Computed values

* ordered Cd0.25Zn0.75Se0.125S0.625Te0.25 (space group Cmm2), +1% biaxial strain in the (001) plane: PBE+D3 calculated lowest direct band-gap energy E_dir 1.062 eV